{"formula": "Ru(0001), with a quarter layer of O in hcp hollows (2×2)", "case": "full inhibitor layer of (dimethylamino)trimethylsilane (bound by SiMe3(NMe2) → SiC3H9* + C2H6N*), 1.76 nm² cell, 1.1 molecules per nm²", "xc": "r²SCAN+rVV10", "electron work function [eV]": 3.73}
{"formula": "GeSi3", "sg": "No. 115", "case": "Ge-site Li, ordered alloy", "xc": "r²SCAN", "shortest Li–Si separation, defect charge -2 [Å]": 2.35, "distance of the Li atom from the lattice site, charge -2 [Å]": 0.04}